DFT results

| Formula | Space group | System | Theory | 50% quantile of the κL-weighted phonon frequency distribution [1/cm] | 90% quantile of the κL-weighted phonon frequency distribution [1/cm] |
|---|---|---|---|---|---|
| Pr₃Si₂O₈Cl | #15 | T/K = 600 | r2SCAN | 64 | 536 |
| ZnScInS4 | Imma | at 300 K | r2SCAN | 37 | 113 |
| NbCu₃TeSe₃ | #160 | T/K = 300 | r2SCAN | 35 | 69 |
| Ca2ZnPN | P21/m | at 600 K | r2SCAN | 64 | 177 |
| Bi₄Ni₄ZrHf₂ | #121 | T/K = 300 | r2SCAN | 40 | 102 |
| CuAlSiSe4 | I-4 | at 300 K | r2SCAN | 35 | 61 |
| LaZnPO | R-3m | at 300 K | r2SCAN | 52 | 115 |
| SnTa2O6 | C2/c | at 600 K | r2SCAN | 58 | 399 |
| LiCdSb | F-43m | at 300 K | r²SCAN+rVV10 | 36 | 60 |
| Hf(SO₄)₂ (hafnium disulfate) | #62 | T/K = 300 | r2SCAN | 53 | 271 |
| AlB2-type chromium diboride | - | T/K = 600 | r2SCAN | 142 | 559 |
| CuAsTe₃ | #36 | T/K = 300 | r²SCAN+rVV10 | 33 | 88 |
| La₂SrO₄ | #62 | T/K = 300 | r2SCAN | 56 | 229 |
| Ba₃BiB₃O₉ | #148 | T/K = 300 | r2SCAN | 37 | 124 |
| α-dinickel diphosphate | - | T/K = 600 | r²SCAN+U | 64 | 186 |
| Au₂SrP₄ | #70 | T/K = 300 | r2SCAN | 76 | 227 |
| InSnMoO6 | P42nm | at 300 K | r²SCAN+U | 75 | 190 |
| AlMnCu₂Te₄ | #121 | T/K = 300 | r²SCAN+rVV10 | 28 | 70 |
| Fe₃YSr₂O₈ | #123 | T/K = 300 | r²SCAN+U | 77 | 348 |
| HfY₂O₅ | #62 | T/K = 300 | r2SCAN | 52 | 159 |
| ordered Cs₂K₀.₅Li₀.₅GaF₆ | #166 | T/K = 300 | r2SCAN | 33 | 89 |
| Al₄CdP₄Se | #160 | T/K = 600 | r2SCAN | 116 | 251 |
| Eu₂BrClF₂ | #99 | T/K = 300 | r2SCAN | 46 | 160 |
| BiSe₂ (bismuth diselenide) | #12 | T/K = 300 | r²SCAN+rVV10 | 26 | 71 |